Computed values

Compound; Functional; Remark; Dissociation energy D_0 [eV]
the gas-phase dissociation ZrCp(NMe2)2⁺ → ZrCp(NMe2) + NMe2⁺; ωB97M-V//ωB97X-D3(BJ); "not checked against measurements; a ground state's spin is unsure; the ion is taken intact, though it has a lower isomer"; 7.44
gas-phase dissociation LaHEt2⁺ (rearranged) → LaEt2 + H⁺; ωB97M-V//ωB97X-D3(BJ); not checked against measurements; 9.65